Computed values

trigonal Hf2O (P-3m1)
functional: PBEsol
formation energy: -1.85 eV atom⁻¹

rhombohedral Cr3Ge2V3 (R32)
functional: PET-OMat-S (machine-learned potential)
formation energy: -0.27 eV atom⁻¹

tetragonal CrFe3Ta4 (I4/mmm), I4/mmm ordered phase, 42% dissimilar pairs
functional: PBEsol
formation energy: -0.16 eV atom⁻¹

trigonal Ge3Sn4 (P-3m1)
functional: PET-OMat-S (machine-learned potential)
formation energy: 0.14 eV atom⁻¹

triclinic C3H5NO2 (P-1)
functional: rVV10
formation energy: -0.50 eV atom⁻¹

rhombohedral C2PbSi (R3m)
functional: MACE-MPA-0 (machine-learned potential)
remark: doubtful: it includes the strain energy of another functional's geometry
formation energy: 0.84 eV atom⁻¹

orthorhombic As2Ga4InSb3 (Imm2)
functional: r2SCAN
formation energy: -0.28 eV atom⁻¹

Cd2Zn5Te7 (R3m)
functional: r2SCAN
formation energy: -0.55 eV atom⁻¹

rhombohedral CuF6Tc (R-3)
functional: RPA@r2SCAN
formation energy: -1.84 eV atom⁻¹

tetragonal HgK2SiTe4 (P4_2/mcm), P-42m ordered phase, 0% dissimilar pairs
functional: r2SCAN
formation energy: -0.58 eV atom⁻¹

trigonal Mo3NiPt2Si3 (P3m1)
functional: BEEF-vdW
formation energy: 0.12 eV atom⁻¹

rhombohedral Pb2STe4Zn3 (R3m)
functional: LDA
remark: doubtful: it includes the strain energy of another functional's geometry
formation energy: -0.18 eV atom⁻¹